Simulation summary

With HSE06+D3, we obtain for C8H8Cl4 [P21/c] an average Cl-site bond length (first coordination sphere) of 1.718 Å.